Calculated properties

PET-OMat-S (machine-learned potential) gives FeRh3AlGa (space group No. 139) a bulk modulus of 184 GPa.
DSH gives HfZrSnS6 (space group No. 146) (under 1 GPa) a theoretical smallest direct gap of 2.081 eV.